Relaxed structures from a DFT study of interstitial Co in SiGe (F-43m); an ordered alloy

They can include metastable forms, forms that only their symmetry keeps from distorting, and reference structures, such as a clean host or a free molecule. Many lattices were held, and may come from another functional. Learned potentials proposed many of the starting structures, and made any amorphous part.

A supercell with the defect (1 Co, 108 Ge and 108 Si atoms, charge +1, net moment 2 μB), relaxed in HSE06:
217
Lattice="-0.0001 0 -16.6403 16.6402 0 0.0001 0 -16.6402 0" pbc="T T T"
Ge 5.516 -16.609 -16.611
Ge 11.102 -16.631 -16.631
Ge 2.768 -13.862 -16.638
Ge 13.873 -8.326 -16.636
Ge 5.538 -5.556 -16.631
Ge 11.126 -5.579 -16.608
Ge 0 -5.548 -16.639
Ge 8.32 -2.774 -16.611
Si 1.385 -15.252 -15.253
Si 4.159 -12.479 -15.253
Si 9.708 -12.479 -15.253
Si 15.255 -12.479 -15.253
Si 1.386 -9.708 -15.253
Si 6.932 -9.708 -15.252
Si 12.481 -9.709 -15.252
Si 15.255 -6.935 -15.252
Si 1.385 -4.161 -15.252
Si 15.255 -1.385 -15.252
Si 6.939 -15.243 -15.244
Si 12.487 -15.247 -15.247
Si 4.153 -6.94 -15.247
Si 9.701 -6.945 -15.242
Si 6.922 -4.172 -15.249
Si 12.491 -4.154 -15.242
Si 4.15 -1.392 -15.244
Si 9.719 -1.375 -15.249
Ge 2.768 -16.637 -13.863
Ge -0.001 -13.866 -13.866
Ge 5.543 -13.862 -13.863
Ge 11.094 -13.865 -13.865
Ge 2.772 -11.093 -13.866
Ge 8.32 -11.094 -13.866
Ge 13.868 -11.095 -13.865
Ge 0.001 -8.322 -13.865
Ge 5.546 -8.322 -13.865
Ge 11.097 -8.326 -13.861
Ge 13.873 -5.551 -13.861
Ge 2.771 -5.547 -13.865
Ge 8.321 -5.547 -13.862
Ge 0 -2.773 -13.866
Ge 5.546 -2.773 -13.864
Ge 11.094 -2.774 -13.862
Ge 8.32 0 -13.863
Ge 13.869 0 -13.864
Si 4.159 -15.252 -12.48
Si 9.708 -15.252 -12.479
Si 15.254 -15.253 -12.479
Si 1.386 -12.48 -12.48
Si 6.933 -12.478 -12.479
Si 12.481 -12.479 -12.479
Si 4.159 -9.708 -12.479
Si 9.707 -9.709 -12.478
Si 15.254 -9.707 -12.48
Si 1.386 -6.934 -12.479
Si 6.931 -6.935 -12.479
Si 12.481 -6.935 -12.478
Si 4.159 -4.161 -12.479
Si 9.707 -4.16 -12.478
Si 15.255 -4.16 -12.478
Si 1.385 -1.386 -12.479
Si 6.933 -1.386 -12.479
Si 12.481 -1.385 -12.478
Ge 5.545 -16.638 -11.095
Ge 11.094 -16.638 -11.093
Ge 2.772 -13.865 -11.094
Ge 8.32 -13.866 -11.094
Ge 13.868 -13.866 -11.094
Ge 0 -11.094 -11.094
Ge 5.545 -11.093 -11.094
Ge 11.095 -11.094 -11.093
Ge 2.772 -8.321 -11.094
Ge 8.32 -8.321 -11.094
Ge 13.868 -8.322 -11.093
Ge 0 -5.548 -11.093
Ge 5.545 -5.548 -11.093
Ge 11.095 -5.548 -11.094
Ge 2.772 -2.773 -11.094
Ge 8.32 -2.773 -11.094
Ge 13.867 -2.773 -11.093
Ge 0 0.001 -11.094
Si 1.385 -15.252 -9.708
Si 6.931 -15.252 -9.709
Si 12.481 -15.252 -9.708
Si 4.159 -12.479 -9.709
Si 9.706 -12.478 -9.709
Si 15.254 -12.48 -9.707
Si 1.386 -9.707 -9.707
Si 6.933 -9.708 -9.709
Si 12.481 -9.708 -9.708
Si 4.159 -6.934 -9.708
Si 9.708 -6.935 -9.708
Si 15.254 -6.934 -9.708
Si 1.385 -4.159 -9.709
Si 6.933 -4.16 -9.709
Si 12.481 -4.162 -9.708
Si 4.158 -1.384 -9.709
Si 9.706 -1.386 -9.709
Si 15.255 -1.386 -9.708
Ge 13.871 -16.637 -8.325
Ge 0 -13.865 -8.322
Ge 5.546 -13.864 -8.323
Ge 11.096 -13.862 -8.325
Ge 2.772 -11.093 -8.322
Ge 8.32 -11.093 -8.321
Ge 13.868 -11.093 -8.321
Ge -0.001 -8.321 -8.321
Ge 5.543 -8.324 -8.325
Ge 11.094 -8.322 -8.322
Ge 2.768 -5.55 -8.325
Ge 8.32 -5.547 -8.325
Ge 13.869 -5.547 -8.322
Ge -0.001 -2.773 -8.321
Ge 5.546 -2.773 -8.326
Ge 11.093 -2.773 -8.325
Ge 2.77 0.001 -8.323
Ge 8.32 0.001 -8.325
Si 15.254 -15.252 -6.935
Si 4.152 -15.245 -6.942
Si 9.699 -15.242 -6.945
Si 1.385 -12.478 -6.935
Si 6.931 -12.478 -6.935
Si 12.481 -12.479 -6.935
Si 4.159 -9.708 -6.935
Si 9.708 -9.708 -6.935
Si 15.254 -9.708 -6.934
Si 1.385 -6.934 -6.935
Si 6.939 -6.943 -6.944
Si 12.487 -6.94 -6.94
Si 4.149 -4.152 -6.945
Si 9.719 -4.172 -6.938
Si 15.255 -4.161 -6.935
Si 1.384 -1.384 -6.935
Si 6.92 -1.374 -6.939
Si 12.49 -1.393 -6.944
Ge 5.536 -16.629 -5.558
Ge 11.122 -16.609 -5.578
Ge 2.768 -8.324 -5.55
Ge 5.515 -5.576 -5.578
Ge 11.103 -5.556 -5.556
Ge 8.319 -2.773 -5.576
Ge 2.77 -13.864 -5.548
Ge 8.319 -13.862 -5.548
Ge 13.871 -13.862 -5.55
Ge 0 -11.093 -5.548
Ge 5.545 -11.092 -5.549
Ge 11.095 -11.094 -5.548
Ge 8.32 -8.324 -5.547
Ge 13.869 -8.322 -5.547
Ge 0.001 -5.548 -5.548
Ge 2.768 -2.773 -5.548
Ge 13.87 -2.773 -5.547
Ge -0.002 0.002 -5.548
Si 1.384 -15.252 -4.162
Si 6.92 -15.248 -4.173
Si 12.49 -15.243 -4.154
Si 4.158 -12.478 -4.162
Si 9.706 -12.478 -4.16
Si 15.255 -12.478 -4.16
Si 1.385 -9.708 -4.16
Si 6.933 -9.708 -4.16
Si 12.481 -9.709 -4.162
Si 4.15 -6.943 -4.154
Si 9.719 -6.938 -4.172
Si 15.255 -6.935 -4.162
Si 1.384 -4.16 -4.16
Si 6.901 -4.192 -4.193
Si 12.485 -4.173 -4.172
Si 4.155 -1.374 -4.173
Si 9.739 -1.354 -4.193
Si 15.255 -1.387 -4.16
Ge 8.32 -16.61 -2.774
Ge -0.001 -13.866 -2.774
Ge 5.546 -13.862 -2.774
Ge 11.093 -13.863 -2.774
Ge 2.773 -11.093 -2.774
Ge 8.32 -11.093 -2.773
Ge 13.867 -11.094 -2.773
Ge 0 -8.321 -2.773
Ge 5.547 -8.324 -2.774
Ge 11.094 -8.325 -2.773
Ge 8.321 -5.577 -2.773
Ge 2.769 -5.546 -2.774
Ge 13.871 -5.548 -2.773
Ge 0 -2.773 -2.773
Ge 5.516 -2.773 -2.774
Co 8.324 -2.777 -2.77
Ge 11.123 -2.774 -2.773
Ge 2.768 0.001 -2.774
Ge 13.87 0 -2.773
Si 15.255 -15.252 -1.385
Si 4.149 -15.242 -1.394
Si 9.718 -15.249 -1.375
Si 1.385 -12.478 -1.387
Si 6.933 -12.478 -1.387
Si 12.481 -12.479 -1.385
Si 4.159 -9.708 -1.385
Si 9.707 -9.709 -1.386
Si 15.256 -9.709 -1.387
Si 1.385 -6.934 -1.385
Si 6.922 -6.938 -1.374
Si 12.491 -6.945 -1.393
Si 4.156 -4.172 -1.375
Si 9.741 -4.194 -1.353
Si 15.256 -4.16 -1.386
Si 1.385 -1.386 -1.387
Si 6.901 -1.354 -1.355
Si 12.485 -1.375 -1.374
Ge 8.319 -13.863 0
Ge 13.869 -13.865 0
Ge 0 -11.094 0.001
Ge 5.545 -11.094 0.001
Ge 11.095 -11.093 0.002
Ge 2.771 -8.322 0
Ge 8.321 -8.325 0.001
Ge 2.769 -2.773 0
Ge 13.871 -2.774 0.001
Ge 0.001 0.001 0.001
